First-principles data

Formula & Space group & System & Method & Volume [Å³/atom] \\
\hline
Ge$_{3}$SiO$_{8}$ & R$\bar{3}$, rhombohedral & under uniaxial strain of +1.6% in the [1$\bar{1}$00] direction & MACE-MPA-0 (machine-learned potential) & 8.7 \\